Computed values

Task: estimate the DFT-r2SCAN result for ordered Mg<sub>0.5</sub>Cd<sub>0.5</sub>S (space group R3m).
Answer: m*<sub>DOS</sub> (electrons) 0.22 m0, 300 K effective density of conduction-band states N<sub>C</sub> 2.6e+18 cm^-3, ΔE to next CB 2.05 eV, hole mass 0.98 m0, DOS effective mass m*<sub>DOS</sub> (holes) 2.4 m0 and valence-band effective DOS at room temperature 9.1e+19 cm^-3

Task: estimate the DFT-r2SCAN result for fergusonite praseodymium niobate.
Answer: m*<sub>DOS</sub> (electrons) 1.5 m0, 300 K effective density of conduction-band states N<sub>C</sub> 4.8e+19 cm^-3, ΔE to next CB 0.18 eV, hole mass 2.3 m0, DOS effective mass m*<sub>DOS</sub> (holes) 3.5 m0 and valence-band effective DOS at room temperature 1.6e+20 cm^-3

Task: estimate the r2SCAN+rVV10 result for C<sub>14</sub>H<sub>14</sub>N<sub>2</sub>S<sub>3</sub> (space group P-1).
Answer: m*<sub>DOS</sub> (electrons) 3.2 m0, 300 K effective density of conduction-band states N<sub>C</sub> 1.4e+20 cm^-3, ΔE to next CB 0.21 eV, hole mass 1.7 m0, DOS effective mass m*<sub>DOS</sub> (holes) 3.7 m0 and valence-band effective DOS at room temperature 1.8e+20 cm^-3

Q: What does r2SCAN+U+rVV10 give for KCaMnBr<sub>5</sub> (space group C2/c)?
A: The m*<sub>DOS</sub> (electrons) is 1.3 m0, the 300 K effective density of conduction-band states N<sub>C</sub> is 3.7e+19 cm^-3, the separation between the lowest conduction band and the next one of the same spin is 0.02 eV, the hole mass is 4.0 m0, the DOS effective mass m*<sub>DOS</sub> (holes) is 3.6 m0 and the valence-band effective DOS at room temperature is 1.7e+20 cm^-3.

Q: What does r2SCAN+rVV10 give for Ag<sub>2</sub>HgF<sub>6</sub> (space group P-1)?
A: The m*<sub>DOS</sub> (electrons) is 6.7 m0, the 300 K effective density of conduction-band states N<sub>C</sub> is 4.4e+20 cm^-3, the separation between the lowest conduction band and the next one of the same spin is 0.04 eV, the hole mass is 2.1 m0, the DOS effective mass m*<sub>DOS</sub> (holes) is 5.7 m0 and the valence-band effective DOS at room temperature is 3.4e+20 cm^-3.

Q: What does r2SCAN+U give for Li<sub>2</sub>VF<sub>6</sub> (space group P4<sub>2</sub>/mnm)?
A: The m*<sub>DOS</sub> (electrons) is 13 m0, the 300 K effective density of conduction-band states N<sub>C</sub> is 1.2e+21 cm^-3, the separation between the lowest conduction band and the next one of the same spin is 0.00 eV, the opposite-spin CB edge relative to the overall CB minimum is 0.79 eV, the DOS effective mass m*<sub>DOS</sub> (holes) is 22 m0 and the valence-band effective DOS at room temperature is 2.5e+21 cm^-3.

Task: estimate the r2SCAN+U result for Ba<sub>2</sub>CuZnFe<sub>2</sub>F<sub>14</sub> (space group C2/c).
Answer: m*<sub>DOS</sub> (electrons) 21 m0, 300 K effective density of conduction-band states N<sub>C</sub> 2.4e+21 cm^-3, separation between the lowest conduction band and the next one of the same spin 0.00 eV, opposite-spin CB edge relative to the overall CB minimum 0.57 eV, DOS effective mass m*<sub>DOS</sub> (holes) 14 m0 and valence-band effective DOS at room temperature 1.4e+21 cm^-3

Task: estimate the r2SCAN+rVV10 result for C<sub>8</sub>H<sub>12</sub>IN<sub>3</sub> (space group P-1).
Answer: m*<sub>DOS</sub> (electrons) 5.8 m0, 300 K effective density of conduction-band states N<sub>C</sub> 3.5e+20 cm^-3, ΔE to next CB 0.12 eV, hole mass 11 m0, DOS effective mass m*<sub>DOS</sub> (holes) 8.9 m0 and valence-band effective DOS at room temperature 6.7e+20 cm^-3

Task: estimate the DFT-r2SCAN result for K<sub>2</sub>Re<sub>3</sub>S<sub>6</sub> (space group C2/c).
Answer: m*<sub>DOS</sub> (electrons) 2.0 m0, 300 K effective density of conduction-band states N<sub>C</sub> 7.3e+19 cm^-3, ΔE to next CB 0.03 eV, hole mass 1.5 m0, DOS effective mass m*<sub>DOS</sub> (holes) 1.8 m0 and valence-band effective DOS at room temperature 6.1e+19 cm^-3

Task: estimate the r2SCAN+rVV10 result for C<sub>6</sub>H<sub>10</sub>O<sub>6</sub> (space group C2).
Answer: m*<sub>DOS</sub> (electrons) 14 m0, 300 K effective density of conduction-band states N<sub>C</sub> 1.3e+21 cm^-3, ΔE to next CB 0.60 eV, hole mass 4.4 m0, DOS effective mass m*<sub>DOS</sub> (holes) 10 m0 and valence-band effective DOS at room temperature 7.9e+20 cm^-3

Task: estimate the DFT-r2SCAN result for svyatoslavite (CAS2).
Answer: m*<sub>DOS</sub> (electrons) 0.51 m0, 300 K effective density of conduction-band states N<sub>C</sub> 9.1e+18 cm^-3, ΔE to next CB 1.45 eV, hole mass 5.7 m0, DOS effective mass m*<sub>DOS</sub> (holes) 5.4 m0 and valence-band effective DOS at room temperature 3.2e+20 cm^-3

Q: What does DFT-r2SCAN give for TlBi<sub>2</sub>NpO<sub>8</sub> (space group C2/m)?
A: The m*<sub>DOS</sub> (electrons) is 31 m0, the 300 K effective density of conduction-band states N<sub>C</sub> is 4.3e+21 cm^-3, the ΔE to next CB is 0.27 eV, the hole mass is 1.5 m0, the DOS effective mass m*<sub>DOS</sub> (holes) is 3.1 m0 and the valence-band effective DOS at room temperature is 1.3e+20 cm^-3.

Q: What does r2SCAN+rVV10 give for C<sub>14</sub>H<sub>9</sub>MnO<sub>7</sub> (space group P-1)?
A: The m*<sub>DOS</sub> (electrons) is 11 m0, the 300 K effective density of conduction-band states N<sub>C</sub> is 9e+20 cm^-3, the ΔE to next CB is 0.13 eV, the DOS effective mass m*<sub>DOS</sub> (holes) is 16 m0, the valence-band effective DOS at room temperature is 1.6e+21 cm^-3 and the splitting of the top two valence bands is 0.01 eV.

When Te (P3121) is measured, the hole mass is 0.19 m_e.
Task: estimate the r2SCAN+rVV10 result for Te (tellurium) (space group R-3).
Answer: m*<sub>DOS</sub> (electrons) 0.58 m0, 300 K effective density of conduction-band states N<sub>C</sub> 1.1e+19 cm^-3, ΔE to next CB 0.21 eV, hole mass 0.25 m0, DOS effective mass m*<sub>DOS</sub> (holes) 1.9 m0 and valence-band effective DOS at room temperature 6.6e+19 cm^-3

Q: What does DFT-r2SCAN give for La<sub>3</sub>AuSnS<sub>7</sub> (space group P6<sub>3</sub>)?
A: The m*<sub>DOS</sub> (electrons) is 2.7 m0, the 300 K effective density of conduction-band states N<sub>C</sub> is 1.1e+20 cm^-3, the ΔE to next CB is 0.15 eV, the hole mass is 1.3 m0, the DOS effective mass m*<sub>DOS</sub> (holes) is 2.2 m0 and the valence-band effective DOS at room temperature is 8e+19 cm^-3.

Task: estimate the DFT-r2SCAN result for IrAsP (space group P21/c).
Answer: m*<sub>DOS</sub> (electrons) 0.94 m0, 300 K effective density of conduction-band states N<sub>C</sub> 2.3e+19 cm^-3, ΔE to next CB 1.01 eV, hole mass 0.41 m0, DOS effective mass m*<sub>DOS</sub> (holes) 0.50 m0 and valence-band effective DOS at room temperature 8.9e+18 cm^-3